DFT results

Cu2GaBTe4 in I-4, -0.5% uniaxial strain along [100] by SevenNet-l3i5+D3(BJ) (machine-learned potential) -> volume 24.1 Å³ per atom
Ca₂CdSO₆ in R3̄ by DFT-LDA -> volume 10.7 Å³ per atom
Ga₃N₂As in P3m1 by PET-MAD-S 1.6 (machine-learned potential) -> volume 14.6 Å³ per atom
K₂H₂S in C2/c by r2SCAN meta-GGA -> volume 20.5 Å³ per atom
Rb₂MnI₄ in I4/mmm by MACE-MPA-0 (machine-learned potential) -> volume 45.0 Å³ per atom
NaFeI4 in I-4 by r2SCAN meta-GGA (remark: not the ground state) -> volume 46.0 Å³ per atom
Ni₃Cu₂Ga in P2/m by DFT (PBEsol) -> volume 11.1 Å³ per atom
CsKMg₂Sb₂ in P4mm by mBEEF -> volume 35.4 Å³ per atom
Cs₂LiRhBr₆ in P3̄m1 by DFT (PBEsol) -> volume 30.4 Å³ per atom
ZrPb₂ in P2₁/m by r2SCAN meta-GGA -> volume 25.4 Å³ per atom
RbCdYBr5Cl in P1 by r2SCAN meta-GGA -> volume 37.1 Å³ per atom
PtLi₂Cu₄ in I4/mmm by HSE06 hybrid DFT -> volume 14.0 Å³ per atom